At the r²SCAN level, Ta2WSi3C6 (P3m1) shows a R(589 nm) of 35.91 %, a refractive index at 589 nm of 2.744, a refractive index at 193 nm of 2.691 and an imaginary part of the refractive index at 193 nm of 1.864.
At the r2SCAN+D3(BJ) level, C6H16B2Cl4N2 (P-1) (+4.5% biaxial strain in the (001) plane) shows a volume of 10.4 Å³ per atom.